HSE gives LiFeZr2O6 in R3 a theoretical density of 4.944 g/cm3, a ⟨d_NN⟩ of 2.023 Å, an a of 5.335 Å and a unit-cell edge length c of 13.95 Å.

GGA-PBEsol gives inverse spinel Cd2SnO4 in Imma an energy difference ΔE with respect to the Pbam phase of 18.37 meV/atom.

PET-OMAD-S (machine-learned potential) gives BaCu2O2 in I4_1/amd a bulk modulus K of 74 GPa.

PET-MAD-S 1.6+D3(BJ) (machine-learned potential) gives In3AlGaSb5 in Cm a ΔH_f of -0.20 eV per atom.

HSE03 predicts that In3Bi2 in P-3m1 (on the lattice of In3Sb2) has a D(E) averaged from about 0.2 eV below to about 0.2 eV above E_F of 0.343 states/eV per atom.

GGA-PBEsol gives Ba2FeO3 in Immm (remark: doubtful) a D(E) averaged from about 0.2 eV below to about 0.2 eV above E_F of 0.320 states/eV per atom.

r2SCAN+SOC gives Ag2SnGeBr6 in R3 (uniaxial [0001] strain of -4.5%) a volume per atom of 31.8 Å^3/atom.

GGA-PBEsol predicts that FeMn2Pt in P4/mmm (remark: doubtful) has a calculated bandgap of 0.00 eV.

LDA predicts that SrCu2SiS3Se in P1 has a calculated smallest direct gap of 1.445 eV.

HSE gives MgMn3Se2Te2 in P3m1 (at 8 GPa) a D(E) averaged from about 0.2 eV below to about 0.2 eV above E_F of 0.269 states/eV per atom, a spin polarization near the Fermi level of 53.78 % and a maximum site-projected spin moment of 4.245 μB.

HSE gives rocksalt GaTe ([001]–[110] shear strain: +6.75%) (remark: doubtful) a strain energy E_s of 0.721 meV/atom.

HSE06+D3(BJ) predicts that ScSb2Se2S2Br in C2/m (remark: without LO-TO splitting) has a maximum zone-center phonon frequency (no LO-TO splitting) of 308 1/cm.

HSE predicts that Fe5Al4Si in P4/mmm (remark: doubtful: the cell isn't fully relaxed) has a ΔH_f of -0.07 eV per atom.

TPSSh gives KAgHfF6 in P312 a calculated bandgap of 4.68 eV.

r²SCAN gives Ca2ZnCdSi2 in C2/m (remark: doubtful: the cell and its end members may not have kept one structure) a mixing energy relative to CaZnSi and CaCdSi in the P63/mmc structure of 8.495 meV/atom.

r²SCAN predicts that Y2ScInN4 in R3m has a calculated bandgap of 1.23 eV.